Calculated properties

r2SCAN meta-GGA gives the (010) surface of VW3 (Immm) a γ_surf of 3.44 J m-2. r2SCAN, for the best-conducting or the mean polarisation gives Co2CuGe2 (Pmma) (remark: above a zero of ε1 at 2.28 eV that is too damped to count) a lowest plasmon energy for the most conductive or the average polarisation of 18.47 eV. HSE06 hybrid DFT gives cubic N4Ti3W (Pm-3m) a formation enthalpy of -1.31 eV per atom. AMSET, without screening, in r2SCAN with spin-orbit coupling predicts that rhombohedral AsInTeZn (R3m) (temperature: 600, carriers: holes, doping: 19) has a μp at 600 K from AMSET of 56 cm² V⁻¹ s⁻¹, an AMSET-predicted Seebeck coefficient α at nh = 10¹⁹ cm⁻³ and T = 600 K of 360 μV/K and an AMSET-calculated p-type power factor maximized over carrier concentration at 600 K of 20.4 μW/(cm K²).